DFT results

copper carbodiimide (space group Cmcm) | r2SCAN meta-GGA (remark: doubtful: it includes the strain energy of another functional's geometry) | E$_{form}$ 0.3 eV/atom
CoRh$_4$ (space group R$\bar{3}$m) | BEEF-vdW | magnetic moment 0.4 μB/atom
Si$_7$C$_3$Ge$_4$ (space group P1), Sn incorporated on the Si sublattice (site 6 of 7), 1 in 14 | HSE06 hybrid DFT | density of electronic states g(E) within roughly 0.4 eV on either side of the Fermi level 0.036 states/eV per atom
Au$_5$Ta (10$\bar{1}$0) surface (space group P$\bar{6}$2m), 4.3 Å film | r2SCAN+SOC | calculated band gap 0.0 eV
Zn$_5$Rh$_6$B (space group Immm) | GGA-PBEsol | V/N 13 Å³ per atom
InPd$_7$ (100) surface (space group I4/mmm), 7.8 Å film | vdW-DF-cx (remark: doubtful: it includes the strain energy of another functional's geometry) | surface energy σ 1.9 J m-2
NbS2Br2, Te substituting for Br in a sheet, 1 in 12 | r2SCAN meta-GGA | total magnetic moment per cell 1 μB | max. atomic spin moment m$_s$ 0.508 μB
MoTa$_3$ (space group Fm$\bar{3}$m) | GGA-PBEsol | V/N 17 Å³ per atom
Sn$_2$CuPd (11$\bar{2}$0) surface (space group P$\bar{3}$m1), 8.2 Å film | GGA-PBEsol | density of electronic states g(E) within roughly 0.2 eV on either side of the Fermi level 0.492 states/eV per atom
SnAg$_5$Mg$_6$ (space group C2/m) | DFT-LDA | density of electronic states g(E) within roughly 0.4 eV on either side of the Fermi level 0.281 states/eV per atom
In$_4$NP$_2$As (space group Cm) | PET-MAD-S 1.6 (machine-learned potential) | B$_0$ 73 GPa
Ga2SnBi2 (space group I4/mmm), Ge substituting for Sn, 1 in 5 | DFT-LDA | density of electronic states g(E) within roughly 0.4 eV on either side of the Fermi level 0.526 states/eV per atom